- monoclinic C5H5Cl3GaN (P2_1/c): HSE06+D3(BJ) E_form -0.43 eV per atom
- Hf2CrN (P63/mmc): PBEsol+DMFT (remark: not the ground state) highest long-lived on-site d-electron moment in the paramagnetic (PM) phase 3.599 Bohr magnetons, max. d-shell μ_inst 3.849 Bohr magnetons